At the PBEsol + SOC level, WRu3 (#194) shows a Δ_SC of 0.91 meV, a superconducting gap spread of 44 %, a London penetration depth λ_L of 47 nm, a SC coherence length (ξ) of 51 nm, a phonon-enhanced Sommerfeld coefficient of 18 mJ/(K² mol of formula units) and a total density of states at E_F (spin up + spin down) of 1.10 per eV per atom.
At the r2SCAN level, Ta2Si (I4/mcm) shows a Δ_SC of 0.042 meV, a London penetration depth λ_L of 64 nm, a SC coherence length (ξ) of 1500 nm, a phonon-enhanced Sommerfeld coefficient of 4.7 mJ/(K² mol of formula units), a total density of states at E_F (spin up + spin down) of 0.47 per eV per atom and an ω_p of 3.6 eV.